Within HSE06, Br(Se) in alpha-GeSe (remark: a charge may not be stable; this method missed its lab check) is found to have a (+/-) transition level below the conduction band of 0.07 eV.

the reaction Al(CH3CH(CH2)CH3)2(iPr-amd)* → Al(CH3CH(CH2)CH3)(iPr-amd)* + CH3CH(CH2)CH3* on Al-terminated NiAl(100) (iPr-amd: N,N'-diisopropylacetamidinate) was studied in r2SCAN+rVV10//rev-vdW-DF2 (remark: this method puts whole depositions too far uphill), where its reaction energy at infinite separation of the adsorbed species equals -1.32 eV.

Within optB88-vdW//rev-vdW-DF2, the reaction Al(CH3)* → Al* + CH3* on Al/Co-terminated CoAl(110) precovered with 7.7 Al(CH3) per nm² (0.91 nm² cell) (remark: this method puts whole depositions too far uphill) is found to have a reaction energy at infinite separation of the adsorbed species of 2.10 eV.

Within HSE06, amorphous indium gallium zinc oxide (In:Ga:Zn = 1:1:4 in atomic ratio) with interstitial oxygen (at a site where it rests at charge 0 as a peroxide ion, with O bonded to Zn at 2.00 Å, In at 2.20 Å, and O bonded to Zn at 1.97 Å, Zn at 1.99 Å) (remark: a learned potential made the glass; not checked against measurements, and a related check on crystals missed; a single hole may be bound too weakly; one site in one model; includes a lasting rearrangement of the glass; a lower form of another sort isn't counted) is found to have a correlation energy U of -0.73 eV.

the dissociation SiHCl3* → SiHCl2* + Cl* on the mixed Ru/Si-terminated RuSi(110) surface (CsCl structure) precovered with 6.2 CO per nm² (0.97 nm² cell) was studied in harmonic transition-state theory on optB88-vdW//rev-vdW-DF2 (remark: the same calculation in rev-vdW-DF2 missed its lab check on clean surfaces' barriers; the surface itself rearranges; DFT didn't follow the whole path), where its log10 of the site-normalized backward rate constant in s⁻¹ at unit coverages, 300 °C equals -5.2.

Within DD-r2SCAN, a vacancy of Hf next to interstitial H in monoclinic HfO2 (space group P21/c) (net spin 0 μB at charge +1 and 1 μB at charge 0, in a metastable form at charge 0) (remark: a lower electronic state was found; such values missed their lab check) is found to have an E_rel (q = +1, from the q = 0 geometry) of 2.41 eV and an E_rel (q = 0, from the q = +1 geometry) of 4.24 eV.

Within r2SCAN on r2SCAN+rVV10 geometries, a surface Co atom (bonded to 9 Co, and to Cl and Ta of the adsorbate; 0.1 Å above the adsorbate-free surface's top heavy atom) beside the adsorbed product of the step TaCl5 → TaCl4* + Cl* on uncovered (0001) face of cobalt (coverage 1.19 per nm²) (remark: the product may have lower forms) is found to have a net Bader charge of the cobalt atom in the ground state of 0.11 e, a net Bader charge of the core-ionized cobalt atom, core-hole charge included of -0.01 e, a Co atomic spin moment (ground state) of 1.86 Bohr magnetons and a local spin moment of Co in the presence of the core hole of 0.52 Bohr magnetons.

the reaction Ni(EtCp)2* → Ni(cyclo[C(CHCH3)CHCHCHCH])(EtCp)* + H* on Ni(111) was studied in harmonic transition-state theory on rev-vdW-DF2 (remark: this method missed its lab check on barriers; an adsorbate's ring lies on the surface, and has nearly left its metal), where its log10 of the site-normalized backward rate constant in s⁻¹ at unit coverages, 300 °C equals -5.6.